a free-standing (101) film of 8 cation layers cut from polar orthorhombic (Pca21) HfO2 (polar axis c, with 2 × (OH⁻ added on the positive face and H⁺ added on the negative face) per 36 Å² cell) was studied in LDA on r2SCAN+rVV10 geometries (remark: not checked against measurements), where its energy of the parent bulk crystal relative to the bulk monoclinic (P21/c) phase equals 48.6 meV per cation. Within PBEsol on r2SCAN+rVV10 geometries, an unsupported 5-cation-layer (111) slab cleaved from ferroelectric o-ZrO2 (Pca21) (P along c, 2 F⁻ adsorbed on the P+ surface and 2 F substituting for O on the P− surface per 46 Å²) (remark: not checked against measurements) is found to have an energy of the parent bulk crystal relative to the bulk monoclinic (P21/c) phase of 52.3 meV per cation and a vacuum level on the side the polarization points toward minus that on the opposite side of 0.01 eV.